Calculated properties

With r2SCAN, we obtain for a neutral W vacancy in Sc2WRu3 (Cmmm) (W-rich) a formation enthalpy of 2.43 eV.
Calculations on Au1 Be2 Rh1 (Fm-3m) with r2SCAN yield an E_f of -0.43 eV atom⁻¹.
With r2SCAN, we obtain for Rb2NaAu2 (Immm) a G-modulus of 7 GPa and a Young's modulus (Y) of 17 GPa.
With r2SCAN, we obtain for the (1 0 1) Si1 Ta1 Zr1 surface (Pnma) an E_surf of 2.28 J m⁻².
Calculations on Na4MnO4 (P-1) with r2SCAN yield an E_f of -1.78 eV atom⁻¹.
With RPBE, we obtain for the (1 3 1) In2 Lu1 surface (Cmmm) a H adsorption energy (RPBE) of -0.45 eV, an adsorption energy of OH calculated with the RPBE functional of -1.65 eV and a H adsorption energy minus OH adsorption energy (RPBE) of 1.21 eV.
With r2SCAN, we obtain for the (1 1 0) Ba1 O4 S1 surface (Pnma) an E_surf of 0.50 J m⁻².
With r2SCAN, we obtain for B20-type MnGe a mass density of 7.38 g/cm^3, a signed distance to the hull of all other phases (positive above) of 88 meV atom⁻¹, a cohesive energy of the solid of 3.62 eV atom⁻¹ and a D(EF) of 0.42 per eV per atom.
Calculations on interstitial aluminum (Al_i) in wurtzite-stannite Cu2MgSiS4 with r2SCAN, against HSE06's band edges yield a donor level below the CBM of 1.34 eV, an acceptor energy level EA measured from the top of the valence band of 2.01 eV and a deepest defect energy level (above the VBM or below the CBM, whichever is closer) of 1.34 eV.
With RPA, on RPBE's structures, we obtain for the (1 0 0) Sb1 Sn1 Ta6 surface (Pm-3) (sites: 1) an E_ads^RPA(OH) of -1.87 eV.
Calculations on V2GeC (P63/mmc) with r2SCAN yield an E_f of -0.54 eV atom⁻¹.
With r2SCAN, we obtain for hexagonal antiperovskite Ba3SbN (P63/mmc) a mean atomic volume of 33.3 Å3/atom.
Calculations on Mg2WMoO6 (P1) with r2SCAN+U yield a G-modulus of 85 GPa and a Young's modulus (Y) of 221 GPa.
With r2SCAN, we obtain for Na2GeTeO6 (P-31c) a G-modulus of 49 GPa and a Young's modulus (Y) of 126 GPa.
Calculations on Co2 Fe1 Lu1 (R-3m) with r2SCAN yield an E_f of -0.19 eV atom⁻¹.
With r2SCAN+rVV10, we obtain for the (1 0 2) ordered AgIn0.5Al0.5Se2 surface (I-4) an E_surf of 0.54 J m⁻².
Calculations on CuCd2GaTe4 (I-4) with r2SCAN+rVV10 yield a mass density of 5.91 g/cm^3, a signed distance to the hull of all other phases (positive above) of 12 meV atom⁻¹ and a cohesive energy of the solid of 2.89 eV atom⁻¹.
With r2SCAN, we obtain for Nb2 O17 Zr6 (C2) an E_f of -3.48 eV atom⁻¹.
With r2SCAN, we obtain for O7 Tl4 V2 (P-3m1) a G-modulus of 14 GPa and a Young's modulus (Y) of 38 GPa.
With r2SCAN+rVV10, we obtain for Ge1 Mg2 Se4 (Pnma) a calculated band gap Eg of 1.82 eV. As measured, it has a band gap of 2.02 eV (orthorhombic, single crystal).
With r2SCAN+DMFT at 600 K with a fixed double counting, paramagnetic, we obtain for Co5Ga (C2/m) (double counting: fixed, kelvin: 600) a DMFT-calculated electronic gap of the paramagnet of 0.0 eV.
Calculations on interstitial H in Sc3Ni2In4 (P-6) with r2SCAN yield a H–host binding energy for a single guest atom of 0.73 eV, a ΔV_rel(H_i) of 1.9 Å³ and a M_tot(host cell + one H atom) − M_tot(host cell) of 0.00 Bohr magnetons.
With r2SCAN+D4, we obtain for Ag1 P3 Se6 (C2) a mass density of 4.65 g/cm^3 and a signed distance to the hull of all other phases (positive above) of 15 meV atom⁻¹.
With r2SCAN, we obtain for the (101) surface of Bi2FeO6 (P42/mnm) an E_surf of 0.69 J m⁻².